Crystal	Symmetry	Case	Theory	Remark	Result	experiment
Cd1 Se2 Te2 Zn3	R3m	under uniaxial strain of +2.25% in the [11-20] direction	N12	-	cell volume per atom 27.1 Å³ per atom	-
As8 Ge1 Mg4 Sn3	P1	-	DFT-r2SCAN	-	hole effective mass (harmonic mean over directions) 0.251 mₑ	-
Ba1 Cr1 O6 Sr1 Ta1	F-43m	under an applied pressure of 2 GPa	HSE12	not the ground state	cell volume per atom 12.4 Å³ per atom	-
CuTl2PS2	I-4m2	-	PET-OMat-S (machine-learned potential)	-	VRH shear modulus G 22.38 GPa; E_Hill 58.80 GPa; elastic constant C11 92.23 GPa; elastic constant C12 26.00 GPa; elastic constant C13 43.36 GPa; elastic constant C33 64.88 GPa	-
Hf1 Pt1 Zn1	Cmcm	-	DFT-HSE06	-	lowest optical-branch frequency at the BZ center (negative for an imaginary mode) 63.96 cm^-1	-
Fe2C	I4/mcm	-	DFT-PBEsol	-	magnetic moment per atom 1.05 μB per atom	Fe2C (χ, C2/c): saturation moment per atom 1.17 μB
Ba1 Cu1 Ga1	P-6m2	at the lattice parameters of BaPdGa	HISS	-	lowest optical-branch frequency at the BZ center (negative for an imaginary mode) 85.19 cm^-1	-
ReAg8	I4/mmm	-	AM05	-	magnetic moment per atom 0.24 μB per atom	-